Calculated properties

Calculations on Mo substituting for Ta in TaCr2 (Fd-3m) (1 in 8) with r²SCAN yield a lattice parameter along the a axis of 6.878 angstrom, a mean dopant–neighbour distance over the 16 closest atoms of 2.879 angstrom and a relative change in volume per atom of -0.653 %. Calculations on a (010)-oriented surface of Pb2CdSeTe2 (Imm2) (slab thickness = 12.4 Å) with LDA yield a valence band maximum below the vacuum level of 4.7 eV. Calculations on a (100)-oriented surface of AgInS2 (Pna2_1) (slab thickness = 3.5 Å) with HSE06 yield an electron affinity of 3.3 eV. Calculations on Pb6Te3SeS2 (Pmmm) with LDA yield a volume of 29 Å^3/atom. Calculations on ScMo5 (Cmmm) with r²SCAN yield a lattice parameter along the a axis of 4.460 angstrom, a b-axis length of 9.673 angstrom, a cell parameter along the c axis of 4.507 angstrom, a theoretical density of 8.962 g/cc, a mean NN distance of 2.711 angstrom and a closest atom–atom distance of 2.650 angstrom. Calculations on a (11-20)-oriented surface of Cd3ZnS2Te2 (P3m1) (slab thickness = 10.7 Å) with HSE06 yield a mean NN distance of 2.510 angstrom, a film thickness t from the outermost nuclear positions of 9.722 angstrom and a closest atom–atom distance of 2.251 angstrom. With r2SCAN+rVV10, we obtain for a substitutional Co impurity at the Mn site (Co_Mn) in MnGe2 (I4/mcm) (1 in every 8 substituted) (remark: doubtful: the cells may differ in a second way, such as a distortion that only some of them made, so their differences needn't come from the stated change) a D(E) averaged from about 0.4 eV below to about 0.4 eV above E_F of 0.386 states/eV per atom, a DOS spin polarization near E_F of -12.96 %, a total spin moment per cell of 15.97 Bohr magnetons and a maximum atom-resolved spin moment of 3.435 Bohr magnetons. Calculations on a substitutional Co impurity at the Cu site (Co_Cu) in Cu2ZnGeTe4 (I-42m) (1 in every 8 substituted) with LDA (remark: doubtful: the moment doesn't fit the electron count, so bands are partly filled on this k-mesh) yield a total spin moment per cell of 2.196 Bohr magnetons and a maximum atom-resolved spin moment of 1.809 Bohr magnetons. Calculations on a (001)-oriented surface of K2TlCl3 (Immm) (slab thickness = 20.0 Å) with HSE06 yield a mean NN distance of 3.127 angstrom, a film thickness t from the outermost nuclear positions of 18.12 angstrom and a closest atom–atom distance of 3.047 angstrom. With r²SCAN, we obtain for CoNi2CuPt (C2) a mean Cu–neighbor distance (12 nearest neighbors) of 2.564 angstrom and a mean Pt–neighbor distance (12 nearest neighbors) of 2.567 angstrom. Calculations on a (100)-oriented surface of ScAgSe2 (P2_12_12_1) (slab thickness = 6.0 Å) with HSE06 yield a mean NN distance of 2.597 angstrom, a film thickness t from the outermost nuclear positions of 4.418 angstrom and a closest atom–atom distance of 2.546 angstrom. With MACE-MPA-0 (machine-learned potential), we obtain for FeAl5Cd (Ama2) a volume of 16 Å^3/atom. With PBEsol+D3, we obtain for Si substituting for P in PNO (P32) (1 in 18) a total spin moment per cell of 1 Bohr magnetons and a maximum atom-resolved spin moment of 0.412 Bohr magnetons. Calculations on CoIn3 (P42/mnm) with PBEsol (remark: doubtful: the average over energy may be far from the value at the Fermi level itself, and can even change the other way) yield a D(E) averaged from about 0.4 eV below to about 0.4 eV above E_F of 0.430 states/eV per atom. With r²SCAN, we obtain for a (110)-oriented surface of Ti2Pd2GaBi (I-42d) (slab thickness = 8.6 Å) a mean NN distance of 2.533 angstrom, a film thickness t from the outermost nuclear positions of 7.290 angstrom and a closest atom–atom distance of 2.450 angstrom. With PBEsol, we obtain for a substitutional Nb impurity at the Hf site (Nb_Hf) (8-fold site) in Hf5Sn3 (P6_3/mcm) (1 in every 20 substituted) a substitution energy E_sub of 0.1 eV. With r²SCAN, we obtain for PtCu (I41/amd) a ΔE_f of -0.1 eV atom⁻¹. With r²SCAN, we obtain for Cd4AtCl7 (P1) a Debye temperature Θ_D from the average sound velocity of 85.00 K. Calculations on a substitutional Ni impurity at the Pt site (Ni_Pt) in Nb2Mn3Pt (R-3m) (1 in every 4 substituted) with HSE06 yield a D(E) averaged from about 0.4 eV below to about 0.4 eV above E_F of 0.558 states/eV per atom. With MS0, we obtain for a slab cut parallel to the (100) plane of CeCu2Si2 (thickness t ≈ 8 Å) an electron work function of 3.9 eV. Calculations on a substitutional Ca impurity at the vanadium site (Ca_V) in cubic spinel MgV2O4 (with 25% calcium) with PBEsol (remark: not the ground state) yield a D(E) averaged from about 0.4 eV below to about 0.4 eV above E_F of 0.520 states/eV per atom, a DOS spin polarization near E_F of 90.80 %, a total spin moment per cell of 5 Bohr magnetons and a maximum atom-resolved spin moment of 1.316 Bohr magnetons. With r²SCAN, we obtain for a substitutional Pb impurity at the Ge site (Pb_Ge) (5-fold site) in GeTe (P4/m) (1 in every 16 substituted) a lattice parameter along the a axis of 11.48 angstrom, a cell parameter along the c axis of 4.036 angstrom, a mean dopant–neighbour distance over the 5 closest atoms of 3.067 angstrom and a relative change in volume per atom of 2.196 %. Calculations on a (110)-oriented surface of zinc-blende AlAs (F-43m) (slab thickness = 4.0 Å) with PBEsol yield a specific surface energy of 0.7 J m-2. Calculations on an isolated sheet of Ge2O3 with HSEsol yield a valence band maximum below the vacuum level of 6.6 eV.